Crystal & System & Theory & Remark & Result \\
\hline
amorphous InGaZnO_x (In/Ga/Zn molar ratio 1/3/6) & Ga atom (neighbours O at 1.83, 1.85 and 1.87 Å; nearest metal Zn at 3.01 Å; 1.8 Å from the defect) with the most spin in its sphere at an O vacancy (charge +1; the missing O was bonded to 1 Ga and 3 Zn; nearest metals Zn at 1.8 Å, Ga at 1.8 Å, Zn at 2.4 Å, Zn at 2.7 Å and Zn at 3.3 Å) & LAK on r2SCAN geometries & not checked against measurements; a learned potential made the glass; the isotropic part lacks core polarization; this form is never the stable one in HSE06 & isotropic average Tr(A)/3 of the ⁶⁹Ga hyperfine tensor 1457 MHz; smallest-magnitude principal component of the ⁶⁹Ga HFC tensor 1389 MHz; intermediate-magnitude ⁶⁹Ga A-tensor principal component 1391 MHz; ⁶⁹Ga hyperfine coupling Azz (largest-magnitude principal value) 1591 MHz \\
H-terminated Si(110) (apart from the reaction site) & band of the wag of AsH2 bonded to Si (one mode per cell) at the reacting site after the step AsH3(g) → AsH2* + H* (at two bonded surface atoms (bare Si and bare Si)), 1.3 nm² per periodic cell & rev-vdW-DF2 & not checked against measurements; the product may have lower forms & infrared intensity per cell for polarization perpendicular to the surface 3.4 km/mol \\
H_i in low-density a-InGaZnO4 (ρ = 4.75 g/cm³) & number of atoms: 168, sample index: 3 & r2SCAN & a learned potential made the glass; not checked against measurements & all-O-site mean energy relative to the global minimum found, q = +1 0.98 eV; spread (standard deviation) of the site energies over all O sites, charge state +1 0.41 eV \\
Si solute at the (11-23)[1-100] symmetrical tilt grain boundary in hcp Ru & area per solute atom of 0.83 nm² & RPBE & the same calculation in r2SCAN missed its lab check & E_seg at the most favorable segregation site, relative to a substitutional site in bulk Ru (negative if bound) -0.97 eV \\
Pd(acac)2 adsorbed on α-cristobalite SiO2(101) with 4.9 single silanols per nm² & not dissociated, surface concentration 0.61E14 cm-2 & HSE06-D3//r2SCAN+rVV10 & the same calculation in r2SCAN+rVV10 missed its lab check & adsorption energy (negative if bound) -1.67 eV \\
clean TiN(100) versus amorphous SiO2 with a surface OH density of 4.1 per nm² & initial uptake of MoCl5 after the inhibitor pivalic acid (100 Pa; a layer with a one-molecule gap in each cell wherever it stays), precursor pressure of 10 Pa & transition-state theory on r2SCAN+rVV10 (no better than guessing on published processes) & this method missed its lab check on sticking probabilities; first steps on ideal surfaces, not a film's selectivity; one patch of a glass that a learned potential made; the slab has a lower form; this approach missed its lab check on selectivity; uptake on TiN(100) is rough & orders of magnitude in uptake-rate ratio, TiN(100) over SiO2, at 250 °C 4.9 \\
a-Al2O3 with an OH site density of 7.2 sites/nm² & reaction C6H5FN* + H* → FC6H4NH2 at a full inhibitor layer of FC6H4NH2 (bound by FC6H4NH2 + OH* → C6H5NF* + H2O; 3.6 per nm²), in-plane cell area 1.11 nm² & r2SCAN+rVV10 & one patch of a glass that a learned potential made; the slab has a lower form & H–N separation at the saddle point for the bond that forms 1.40 Å; dTS(O–H) of the bond cleaved in the reaction 1.24 Å; dTS(N–Al) of the bond cleaved in the reaction 1.99 Å; lower bound for the imaginary normal-mode frequency of the first-order saddle point 1177 cm^-1; ZPE contribution to the barrier height -0.09 eV \\
interstitial O in amorphous In-Ga-Zn oxide (In:Ga:Zn = 1:3:2) & at a site where it rests at charge 0 as a peroxide ion, with O bonded to Ga at 1.87 Å, Zn at 2.03 Å, and O bonded to Zn at 2.13 Å, In at 2.20 Å, Fermi level at the conduction band minimum, against ½O2 & HSE06 & a learned potential made the glass; not checked against measurements, and a related check on crystals missed; a single hole may be bound too weakly; one site in one model & formation energy in charge state -1 0.22 eV \\
monoclinic HfO2 & B on the Hf site, ground-state configuration in each charge state & HSE06 & the supercell may bias an open shell's anisotropy; not checked against measurements & thermodynamic transition level ε(0/-1) relative to the valence band maximum at a hydrostatic volumetric strain of -1.5% 0.862 eV; thermodynamic transition level ε(0/-1) relative to the valence band maximum at a hydrostatic volumetric strain of +1.5% 0.861 eV; thermodynamic transition level ε(0/-1) relative to the valence band maximum under -2% biaxial strain in the (001) plane 0.952 eV; thermodynamic transition level ε(0/-1) relative to the valence band maximum under +2% biaxial strain in the (001) plane 0.809 eV; thermodynamic transition level ε(0/-1) relative to the valence band maximum, uniaxial stress along [100] giving -1% strain 0.920 eV; thermodynamic transition level ε(0/-1) relative to the valence band maximum, uniaxial stress along [100] giving +1% strain 0.785 eV \\
atomic P on the Cu(110) surface & 1.8 P atoms/nm², most stable site & rev-vdW-DF2 & this method missed its lab check on pure metals & E_ads(P) vs. PH3(g) − 3/2 H2(g) (exothermic if < 0) -1.27 eV \\
polar orthorhombic Hf0.5Zr0.5O2 (space group Pca2₁) & (011) film, 0% biaxial strain, Hf16Zr16O64 SQS cell, single domain, axis 1 = long axis, axis 3 ∥ P (fluorite reference) & LDA & not checked against measurements & C11 419 GPa; C22 407 GPa; C33 388 GPa; C23 137 GPa; C13 133 GPa; C12 170 GPa \\
clean RuAl(110) & N atom (bonded to H, and to Al and 2 Ru of the surface) of intact adsorbed NH, areal coverage of 1.00 per square nanometer & RPBE ΔSCF on r2SCAN+rVV10 geometries & its lab check passed, but had no case like this & N 1s core-level binding energy (CLBE, Fermi-level reference, aligned to one measured peak) 397.20 eV \\
wurtzite ZnO with Mg on 66.7% of the cation sites & (0001) film at -1% biaxial strain, one quasi-random Mg32Zn16O48 cell, uniform polarization reversal through the layered hexagonal structure & r2SCAN & not checked against measurements & energy barrier to polarisation reversal, ΔEb 206.9 meV per formula unit; E_reversed − E_initial (dopants fixed in place) -0.2 meV per formula unit \\
hydrogenated amorphous silicon nitride (SiN:H) with 20% H (modelled as Si44N62H26) & one N2 molecule, at one cell's lowest site, centred 3.15 Å from the nearest atom of the undisturbed glass, closest contact N to H 2.59 Å, at rest & r2SCAN+rVV10 & the glass is a bond-switching model; for the intact gas, which may also react with the glass & highest harmonic normal-mode frequency of the gas species with the glass network fixed 2490 cm^-1; ω_harm of the guest (2nd highest mode, fixed host) 120 cm^-1; 3rd largest harmonic wavenumber of the guest species with the host immobilized 90 cm^-1; harmonic vibrational frequency of the guest's 4th highest mode with the glass atoms frozen 60 cm^-1; harmonic vibrational frequency of the guest's 5th highest mode with the glass atoms frozen 50 cm^-1 \\
layer of adsorbed C5H7O2 on a Mo(321) slab & 1.11 nm² cell, acac: acetylacetonate & optB88-vdW//rev-vdW-DF2 & not checked against measurements & adlayer energy of formation normalized per adsorbate, 0.9 adsorbates per nm², reference gases CH4, H2O and H2 1.83 eV; adlayer energy of formation normalized per adsorbate, 1.8 adsorbates per nm², reference gases CH4, H2O and H2 1.70 eV; adlayer energy of formation normalized per adsorbate, 2.7 adsorbates per nm², reference gases CH4, H2O and H2 1.98 eV; adlayer energy of formation normalized per adsorbate, 3.6 adsorbates per nm², reference gases CH4, H2O and H2 2.31 eV \\